First-principles data

Within PBE, Si5C3Ge2 [Cm] is found to have a volume of 14.0 Å³ per atom.